Compound  Symmetry  Case  Method  Result  expt.
Ni3Pd  Pmmn  -  MEAM (force field)  lowest optical phonon at the zone centre (negative if imaginary) 128.1 cm⁻¹  -
CaCl2-type PtO2  -  -  GGA-PBE  lowest optical phonon at the zone centre (negative if imaginary) 170.0 cm⁻¹  -
In2PAs  P-4m2  +2% uniaxial deformation along [001]  r²SCAN  lowest optical phonon at the zone centre (negative if imaginary) 60.91 cm⁻¹  -
LaIrSi3  I4mm  (110) biaxial strain, ε = -2.25%  GGA-PBEsol  lowest optical phonon at the zone centre (negative if imaginary) 112.6 cm⁻¹  -
Bi2O2Se  I4/mmm  (110) biaxial strain, ε = +1.2%  GGA-PBEsol  lowest optical phonon at the zone centre (negative if imaginary) 36.92 cm⁻¹  -
magnesite (MgCO3)  R-3c  -  GGA-PBE  lowest optical phonon at the zone centre (negative if imaginary) 202.7 cm⁻¹; mean electronic relative permittivity 2.740; long-wavelength refractive index (mean over directions) 1.655; birefringence (extraordinary less ordinary index) -0.194  refractive index = 1.65 (magnesite, orientation-averaged, visible, relative to air), size of the birefringence = 0.202 (magnesite, single crystal, at 589 nm)
SD-Li2PNO2  -  +3% biaxial strain in (010), no Poisson relaxation  GGA-PBEsol  lowest optical phonon at the zone centre (negative if imaginary) 186.6 cm⁻¹; mean electronic relative permittivity 2.989; long-wavelength refractive index (mean over directions) 1.729  -
MgScSe2I  I-4m2  -  GGA-PBEsol  lowest optical phonon at the zone centre (negative if imaginary) 34.88 cm⁻¹; mean electronic relative permittivity 5.926; long-wavelength refractive index (mean over directions) 2.434  -
La2O3  P-3m1  (10-10) biaxial strain, ε = +1.2%  r2SCAN+D4  lowest optical phonon at the zone centre (negative if imaginary) 101.0 cm⁻¹  -
Li2CdPd  Fm-3m  -  GGA-PBE  lowest optical phonon at the zone centre (negative if imaginary) 100.1 cm⁻¹  -
LaAlP2  P3m1  -  GGA-PBE  lowest optical phonon at the zone centre (negative if imaginary) 50.93 cm⁻¹  -
Ge2SnZrO6  Fm-3m  -  MACE-MPA-0 (machine-learned potential)  lowest optical phonon at the zone centre (negative if imaginary) -261.8 cm⁻¹  -
KCo2In9  P6/mmm  at 1 gigapascals  GGA-PBE  lowest optical phonon at the zone centre (negative if imaginary) 29.05 cm⁻¹  -
Y2PtZn  P4/mmm  -  GGA-PBEsol  lowest optical phonon at the zone centre (negative if imaginary) 85.96 cm⁻¹  -
SnSi4C5  Imm2  (001) biaxial strain, ε = -0.5%  GGA-PBEsol  lowest optical phonon at the zone centre (negative if imaginary) 148.8 cm⁻¹  -
Mn3AlC  Pm-3m  -  revPBE  lowest optical phonon at the zone centre (negative if imaginary) 210.2 cm⁻¹  -